Simulation summary

Q: What does DFT (r2SCAN) give for Ta₂Zr₃Nd in P4/mmm, tetragonal?
A: The V/N is 23 A^3/atom.

Task: estimate the DFT (r2SCAN) result for Sn₄Ba₃Ge₂ in P3̄m1, trigonal.
Answer: V/N 33 A^3/atom